Computed values

With r2SCAN, we obtain for an O atom (bonded to 1 In, 1 Ga and 1 Zn; 3.21 Å from the defect) at an O vacancy (charge 0; the missing O was bonded to 1 In, 1 Ga and 1 Zn; nearest metals Ga at 1.6 Å, In at 1.6 Å, Zn at 2.0 Å, In at 3.3 Å and Zn at 3.4 Å) in amorphous indium gallium zinc oxide with an atomic ratio of In:Ga:Zn = 2:1:2 (remark: not checked against measurements; a learned potential made the glass; with the core hole its sign may differ) an initial-state O 1s binding-energy shift (relative to its element's mean in the defect-free film) of -0.33 eV and an initial-state O 1s binding-energy shift (relative to the same atom without the defect) of -0.12 eV.

With r²SCAN with HSE06 band edges, we obtain for a Ni interstitial (Ni_i) in Al3GaP4 [P-43m, #215] (alloy with an ordered atomic arrangement) (remark: a lower state may be missing; a charge may not be stable) a highest stable charge of 2 e.

With HSE06, we obtain for an Ag-on-Al substitution (Ag_Al) in alpha-Al2O3 [R-3c, #167] (charge +1, spin 1/2, about C1 symmetry, nucleus: Al with 6 O at 1.82 to 1.99 Å, 2.85 Å from the atom with the most spin) (remark: the isotropic part lacks core polarization) a principal ²⁷Al hyperfine value (smallest in size) of -6.34 MHz, a principal ²⁷Al hyperfine value (middle in size) of -7.23 MHz and a principal ²⁷Al hyperfine value (largest in size) of -7.94 MHz.

With r²SCAN+rVV10//rev-vdW-DF2, we obtain for Al(CH3)3* + ZrCl4* → Al(CH3)3Cl* + ZrCl3* on the Al-terminated (110) surface of D0₂₃ ZrAl3 (remark: the same calculation in rev-vdW-DF2 missed its lab check) an activation barrier from the separately adsorbed reactants of 1.91 eV.

With r2SCAN, we obtain for an O atom (bonded to 3 Ga; 2.91 Å from the defect) at an O vacancy with one H 3.0 Å away (charge -1; as H on metal; the missing O was bonded to 2 Ga and 2 Zn; the metals nearest to the vacant site are Ga at 1.1 Å, Ga at 1.7 Å, Zn at 2.5 Å, Ga at 3.2 Å and Zn at 3.4 Å) in amorphous GaZnO_x (Ga/Zn = 2/1) (remark: such values missed their lab check; a learned potential made the glass; metals trap two of the electrons; includes a lasting rearrangement of the glass) a quadrupole coupling C_Q of ¹⁷O of 4.77 MHz and a field-gradient asymmetry η of 0.16.

Calculations on the Li–Mg complex (Li_Al–Mg_Al) in AlN (charge -1, spin 1, about Cs symmetry, nucleus: N with 3 Al at 1.90 to 1.91 Å and 1 Li at 2.23 Å, 3.48 Å from the atom with the most spin) with HSE06 yield a principal ¹⁴N hyperfine value (smallest in size) of -7.18 MHz, a principal ¹⁴N hyperfine value (middle in size) of -7.38 MHz, a principal ¹⁴N hyperfine value (largest in size) of 45.7 MHz and a core-polarization part of the isotropic ¹⁴N hyperfine coupling of -17.4 MHz.

With HISS, we obtain for interstitial H near the HfO2–InAs(001) interface (In-terminated InAs) (2.1 Å into the InAs from interface 1, the upper cation-terminated (001) face of InAs against HfO2, bonded to 1 As at charge +1, bonded to 1 In at charge -1) (remark: one site in one model; the same calculation in HSE06 missed its lab check) an effective correlation energy U (charge 0) of -0.27 eV.

Calculations on Ir(CH2CHCH2)3* → Ir(CH2CHCH2)2(CH2CHCH)* + H* on Ir(100) with rev-vdW-DF2 (remark: this method missed its lab check) yield an activation barrier from the adsorbed reactant of 0.54 eV and an energy of the transition state relative to the gas-phase reactant of -1.25 eV.

With PBEsol on r²SCAN+rVV10 geometries, we obtain for perovskite SrTiO3 with 4 Na for Sr and 4 Ta for Ti in 8 formula units (one quasi-random cell, stress-free, space group P1, pseudocubic axes a ≤ b ≤ c) (remark: not checked against measurements) a mean Born effective charge of Sr along a of 2.44 e, a mean Born effective charge of Sr along b of 2.46 e, a mean Born effective charge of Sr along c of 2.59 e, a mean Born effective charge of Na along a of 1.13 e, a mean Born effective charge of Na along b of 1.14 e and a mean Born effective charge of Na along c of 1.12 e.

Calculations on the reaction AlCl3 → AlCl2* + Cl* (dissociative adsorption) on bare anatase TiO2(101) (1.16 nm² cell) with rev-vdW-DF2//r²SCAN+rVV10 (remark: not checked against measurements) yield an adsorption energy before reaction (negative if bound) of -2.41 eV, a reaction energy (from the separated reactants to the product) of -2.27 eV and a reaction energy (from the separated reactants to the product, at the best site found) of -2.44 eV.

With HSE06 on r²SCAN geometries, we obtain for a Zn atom (bonded to 4 O; 3.72 Å from the defect) at an O vacancy (charge +2; the missing O was bonded to 4 Zn; nearest metals Zn at 2.2 Å, Zn at 2.6 Å, Zn at 2.8 Å, Ga at 3.1 Å and Zn at 3.3 Å) in amorphous Ga-Zn oxide (Ga:Zn = 1:2) (remark: such values missed their lab check; a learned potential made the glass; includes a lasting rearrangement of the glass) a quadrupole coupling C_Q of ⁶⁷Zn of 16.1 MHz.

With r²SCAN with a full core hole, we obtain for an O atom (neighbours Ga at 1.85 Å (which has 4 O), Zn at 1.89 Å (4 O), In at 2.17 Å (6 O)) in amorphous indium gallium zinc oxide with an atomic ratio of In:Ga:Zn = 3:2:1 (melt-quench model no. 6, without defects, 1 eV smearing, energy calibration from the experimental ZnO peak position) (remark: not checked against measurements; a learned potential made the glass) a peak cross-section of the O K-edge absorption (1st of 2 peaks) of 1.22 Mb and a peak cross-section of the O K-edge absorption (2nd of 2 peaks) of 0.52 Mb.

Calculations on a Mn-on-Hf substitution (Mn_Hf) in ZrHfO4 [P-1, #2] (alloy with an ordered atomic arrangement) with DD-RSH-CAM (remark: the carriers may be the host's own; a charge may not be stable; a further charge may be stable; this method missed its lab check) yield a highest stable charge of 3 e.

Calculations on the reaction C2H2* → 2 CH* on Sc/Si-terminated ScSi(010) (axes c < a < b) with harmonic transition-state theory on r²SCAN+rVV10//rev-vdW-DF2 (remark: the same calculation in rev-vdW-DF2 missed its lab check on barriers) yield a log10 of the forward rate constant in s⁻¹ (200 °C) of 0.2, a log10 of the forward rate constant in s⁻¹ (300 °C) of 2.6, a log10 of the forward rate constant in s⁻¹ (400 °C) of 4.3, a log10 of the backward rate constant in s⁻¹ (300 °C, per site at unit coverages) of 2.2 and a log10 of the reaction probability per collision from the gas (300 °C) of 0.0.

Calculations on acetic acid adsorbed on bare β-Si3N4(10-10) (0.76 intact molecules per nm²) with ωB97M-V//r²SCAN+rVV10 (remark: not checked against measurements; at best metastable, as a reacted form is lower in r2SCAN+rVV10; a bond of the surface opens) yield an adsorption energy (negative if bound) of -2.89 eV.

With HSE06 on r²SCAN geometries, we obtain for an In atom (neighbours O at 2.13, 2.18, 2.20, 2.25 and 2.29 Å; H at 1.89 Å; nearest metal In at 3.21 Å; 1.89 Å from the defect) at an O vacancy holding one H (charge +1; as H on metal; the missing O was bonded to 4 In; nearest metals In at 2.3 Å, In at 2.4 Å, In at 2.5 Å, In at 2.6 Å and In at 3.5 Å) in In2O3 (amorphous) (remark: such values missed their lab check, which had only other elements; a learned potential made the glass) a quadrupole coupling C_Q of ¹¹⁵In of 172 MHz and a field-gradient asymmetry η of 0.13.

With r²SCAN+rVV10//rev-vdW-DF2, we obtain for CH2 adsorbed on the Mo(321) surface precovered with 7.2 × 10^14 CH3/cm² (1.11 nm² surface supercell) (remark: the same calculation in rev-vdW-DF2 missed its lab check on clean surfaces; the search may have missed a lower arrangement of the layer) a formation energy (against CH4(g) and H2(g)) of 0.35 eV and a change in adsorption energy from the clean surface (positive if weaker) of 0.09 eV.

With optB86b-vdW on r²SCAN geometries, we obtain for Os on Pt's site in PtAl2 [Fm-3m] (remark: not checked against measurements) a solution energy (against bulk Os and bulk Pt) of 2.11 eV.

Calculations on the reaction C2H2* → CHC* + H* on Ru/Si-terminated CsCl-type RuSi(110) precovered with 14.4 Si per nm² (0.97 nm² surface supercell) with harmonic transition-state theory on rev-vdW-DF2 (remark: this method missed its lab check on clean surfaces' barriers; an adsorbed state may be short-lived; the surface itself rearranges; the barrier may be too high, as the path starts above the reactants' lowest state; the barrier may be too low, as DFT didn't follow the whole path) yield a log10 of the backward rate constant in s⁻¹ (300 °C, per site at unit coverages) of 4.1.

With RPBE, we obtain for N diffusion along the coherent interface of Ir(111) with Ru(0001) (1:1 surface cells in registry, relative rotation 0°, ruthenium strained by 0.5% and 0.5%) (remark: the same calculation in r2SCAN missed its lab check; an idealized interface) an activation energy including any defect formation (along [-101]) of 1.52 eV, an activation energy including any defect formation (along [1-21]) of 1.52 eV, an activation energy in the easiest direction minus the bulk's of -0.49 eV and an activation energy in the easiest direction minus the bulk's, plus the segregation energy of -1.20 eV.

With r2SCAN, we obtain for SiGe (F-43m) with Be on 1.56% of the Si sites (3.7×10²⁰ cm⁻³) (ordered alloy, periodic array of neutral dopants, at the undoped r2SCAN lattice, no spin-orbit coupling) (remark: not checked against measurements) a band velocity relative to the undoped band's (corrected for the array's band folding, at the Fermi surface) of 0.97, a spectral weight kept by the unfolded band (at the Fermi surface) of 75 %, a share of the band on Be (at the Fermi surface) of 3.5 % and a share of the band on the replaced atom before doping (at the Fermi surface) of 0.6 %.

Calculations on Ta on Zr's site next to Y on Zr's site in monoclinic ZrO2 [P21/c] (charge -1, spin 1/2, about C1 symmetry, nucleus: O with 1 Ta at 2.03 Å and 2 Zr at 2.09 to 2.15 Å, 2.03 Å from the atom with the most spin) with HSE06 yield a net p spin on the atom (in its PAW sphere) of -0.001 electrons.

Calculations on an O atom (neighbours Ga at 1.84 Å (which has 4 O), Ga at 2.05 Å (5 O), In at 2.21 Å (6 O), In at 2.43 Å (6 O); 2.68 Å from the defect) at an O vacancy (charge 0; the missing O was bonded to 1 In and 2 Ga; nearest metals Ga at 1.5 Å, In at 2.1 Å, Ga at 2.1 Å, In at 3.0 Å and In at 3.5 Å) in amorphous InGaO_x (In/Ga = 2/1) with HSE06 ΔSCF on r²SCAN geometries (remark: not checked against measurements; a learned potential made the glass) yield a core-level O 1s binding-energy shift (relative to its element's mean in the defect-free film) of 0.67 eV.

With r²SCAN+rVV10, we obtain for a surface O atom (bonded to 3 Y, and to Mo of the adsorbate; 0.4 Å above the adsorbate-free surface's top heavy atom) beside reacted MoF6 (split into F5Mo (on O and Y) and F (on Y)) on (111)-oriented bixbyite Y2O3 with a bare surface (adsorbate coverage of 0.52 per nm²) (remark: other products may be lower) a shortest bond length O-Y of 2.47 Å, a longest bond length O-Y of 2.81 Å and a bond length O-Mo (to the adsorbate) of 1.78 Å.